monoclinic Th$_{4}$Pt$_{3}$AuCdBi [Pm, #6] by r2SCAN meta-GGA -> volume 25 Å³/atom
monoclinic MgAl$_{2}$SiN$_{4}$ [Pc, #7] by r2SCAN meta-GGA -> net moment 0.0 μB/atom
chalcopyrite ZnSiAs2 [I-42d] by HSE06 hybrid DFT -> calculated least direct gap 1.77 eV; vs observed: smallest direct gap = 2.13 eV (chalcopyrite, 298 K)
trigonal TiAlSi$_{2}$C$_{3}$N [P3m1, #156] by r2SCAN meta-GGA -> net moment 0.0 μB/atom
triclinic SiAs$_{2}$Se$_{5}$ [P-1, #2] by r²SCAN+rVV10 -> energy of formation -0.2 eV/atom
(102)-oriented L10 FePt surface by r2SCAN meta-GGA -> surface energy 2.2 J/m2
La3AgO5 [Pnma] by r2SCAN meta-GGA -> calculated least direct gap 3.60 eV
tetragonal Ag$_{2}$ZnSn [P4/mmm, #123] by r²SCAN+rVV10 -> density 8.97 g/cm³, energy above competing phases 113 meV/atom, cohesive energy 2.79 eV/atom, states at Fermi level 0.31 per eV per atom
Sc3Nb2Ge3 [P63/mcm] by the RPA on formation and cohesion (on r²SCAN's orbitals) -> formation energy by the RPA -0.77 eV per atom, cohesive energy by the RPA 5.44 eV per atom
FeCo4 [I4/m] by r²SCAN with spin-orbit coupling in second variation -> orbital moment of the most magnetic atom in r2SCAN 0.043 μB
FeS [Cmc21], start: r²SCAN by DFT (r²SCAN) -> band gap of the r2SCAN run from which G0W0 starts 0.76 eV
trigonal YNiTiS$_{5}$ [P3, #143] by r²SCAN+rVV10 -> energy of formation -1.4 eV/atom